With DFT (PBEsol), we obtain for scandium(III) sulfide (Fddd) (remark: doubtful) a static dielectric constant ε0 of 21.8.